Simulation summary

Yb substituting for Al at the 180° domain wall on (10-10) in wurtzite AlN (zigzag IDB*, defect charge 0 e, 1 defect/185 Å² of domain wall) was studied in HSE06 on r²SCAN+rVV10 geometries (remark: not checked against measurements), where its E_bind (defect–wall, positive when attractive) equals 0.071 eV and its unsigned energy difference of the defect between the two domains equals 0.000 eV. gaseous InMe(NH2)2 (name: diamido(methyl)indium) was studied in ωB97M-V without VV10//ωB97X-D3(BJ), where its electric dipole moment equals 1.33 D. single Ti atom on suspended monolayer h-BN with a six-atom nanopore (one ring missing), 6 rim atoms each saturated by one H (transition state for permeation through the layer) was studied in r²SCAN+rVV10 (remark: an electronic state is unsure), where its shortest Ti-N distance equals 2.45 Å and its E_def(sheet) equals 2.41 eV. titanium cluster containing 4 atoms, supported on aluminum(111) (lowest-lying isomer found, unreacted with the support) was studied in PBEsol (remark: the same calculation in r2SCAN+rVV10 missed its lab check), where its energy gain per atom on clustering of isolated adatoms (positive if clustering is favorable) equals 1.07 eV, its detachment energy of one atom to an isolated adatom equals 1.17 eV, its excess energy per atom relative to the bulk metal equals 1.05 eV, its cluster binding energy per atom with respect to atoms in vacuum (> 0 if bound) equals 4.78 eV and its energy cost of dividing into two surface-bound clusters with 2 and 2 atoms equals 1.48 eV. Within r²SCAN, the Σ27 (552)[1-10] symmetric tilt grain boundary in CsCl-type RuAl (remark: not checked against measurements) is found to have an interfacial energy of the grain boundary of 1.704 J/m^2 and a V_exc per unit area of 0.41 Å. Within r²SCAN, an O atom (bonded to 1 Ga and 3 Zn; to 1 Ga and 2 Zn without the defect; 3.26 Å from the defect) at an O vacancy holding one H (charge +1; as H on metal; the missing O was bonded to 1 In, 1 Ga and 2 Zn; nearest metals Ga at 1.9 Å, Zn at 2.3 Å, Zn at 2.4 Å, In at 2.5 Å and Zn at 3.2 Å) in amorphous InGaZnO4 (remark: such values missed their lab check; a learned potential made the glass) is found to have a ¹⁷O NMR quadrupolar coupling parameter C_Q of 2.26 MHz and a quadrupolar asymmetry of 0.73. Within ωB97M-V//r²SCAN+rVV10, AuMe3(PMe3) adsorbed on α-cristobalite SiO2(101) with 4.9 single silanols per nm² (molecularly adsorbed at 0.61 per nm²) (remark: the same calculation in r2SCAN+rVV10 missed its lab check) is found to have an adsorption energy (negative if bound) of -1.02 eV. Within LDA, ZB AlN:Zn,O (2.08% of cations replaced by Zn, 2.08% of anions by O) (fully relaxed Al47ZnN47O supercell, one special quasi-random structure) (remark: not checked against measurements) is found to have an energy difference from the wurtzite phase, E − E_wurtzite of 43.3 meV per formula unit. H loss from cyclo[C(CH3)CH2CH2CH2CH]* to the surface, giving cyclo[C(CH3)CH2CH2CHCH]* + H*, on Ir(111) was studied in rev-vdW-DF2 (remark: not checked against measurements), where its ΔEr (each adsorbed species calculated separately) equals -0.31 eV. Within RPBE//rev-vdW-DF2, *CH3CHO + *O → *CH2CHO + *OH on Ru(0001) (remark: not checked against measurements) is found to have a ΔEr (each adsorbed species calculated separately) of 0.39 eV. Within B2GP-PLYP-D3(BJ)//ωB97X-D3(BJ), the unimolecular decomposition of TaClBr3(g) to TaClBr2(g) and Br(g) (remark: not checked against measurements; a ground state's spin is unsure) is found to have a bond dissociation energy D_0 of 3.95 eV. Within PBEsol, W5 cluster adsorbed on clean AlN(10-10) (unreacted with the surface) (remark: the same calculation in r2SCAN+rVV10 missed its lab check; a larger cell may hold a lower, longer shape) is found to have an energy of the heaped or upright form less the flat-lying form of 0.54 eV.